First-principles data

M'-HoTaO<sub>4</sub> / hybrid DFT (HSE06) (remark: 4f levels left out) / calculated smallest valence-to-conduction band separation at the same k-point: 6.13 eV / calculated band gap including spin-orbit coupling: 5.64 eV / calculated smallest direct gap including spin–orbit coupling (SOC): 6.05 eV
melilite-type Y<sub>2</sub>Be<sub>2</sub>GeO<sub>7</sub> / GW (G0W0@r2SCAN) / calculated smallest valence-to-conduction band separation at the same k-point: 7.38 eV / QP weight at the VBM: 0.79 / QP weight at the CBM: 0.85 / calculated band gap including spin-orbit coupling: 7.36 eV / calculated smallest direct gap including spin–orbit coupling (SOC): 7.36 eV
Mg2V3O8 in C2/m / hybrid DFT (HSE06) / calculated smallest valence-to-conduction band separation at the same k-point: 2.45 eV
EuYAgTe<sub>3</sub> (europium yttrium silver telluride) in #63 / hybrid DFT (HSE06) / calculated smallest valence-to-conduction band separation at the same k-point: 1.39 eV
AgPSe<sub>3</sub> in #12 / r2SCAN+rVV10 / calculated smallest valence-to-conduction band separation at the same k-point: 1.17 eV
CaSiTeO6 in P312 / GW (G0W0@r2SCAN) / calculated smallest valence-to-conduction band separation at the same k-point: 6.90 eV / QP weight at the VBM: 0.79 / QP weight at the CBM: 0.84 / calculated band gap including spin-orbit coupling: 6.61 eV / calculated smallest direct gap including spin–orbit coupling (SOC): 6.90 eV
RbLa2CuS4 in Cmcm / hybrid DFT (HSE06) / calculated smallest valence-to-conduction band separation at the same k-point: 2.05 eV / calculated band gap including spin-orbit coupling: 2.00 eV
Rb<sub>3</sub>HTe<sub>2</sub>O<sub>8</sub> in #12 / DFT (r2SCAN) / calculated smallest valence-to-conduction band separation at the same k-point: 3.36 eV / calculated band gap including spin-orbit coupling: 3.34 eV